Formula	System	Functional	r(Ru–O) of the scissile bond [angstrom]	Mayer bond order of the reaction's scissile Ru–O bond	r(B–H) of the scissile bond [angstrom]	Mayer bond order of the reaction's scissile B–H bond	Ruthenium–hydrogen distance for the bond that the reaction forms [angstrom]	Mayer bond order for the ruthenium–hydrogen bond established in the course of the reaction
reactant complex of the gas-phase ligand exchange Ru(acac)3 + BH3 → RuH(acac)2 + BH2OC(CH3)(CHC(CH3)(O))	doublet; acac: acetylacetonate	ωB97X-D3(BJ)	2.02	0.80	1.21	0.95	3.02	0.00